| Formula | System | Functional | Remark | E_seg relative to a substitutional site in bulk Mo (negative if bound) [eV] |
|---|---|---|---|---|
| Nb at the Σ5 (001) twist GB in bcc Mo | substituting on the most compressed Mo site, one solute atom per 0.99 nm² | r²SCAN | this method missed its lab check | 0.27 |